HfO2 (space group Pca21), N on O's site next to Ta on Hf's site, charge +1, at a 3-fold site of O, C1 symmetry by RPBE at r2SCAN's lattice → bond length N-Ta (at the defect) 1.992 Å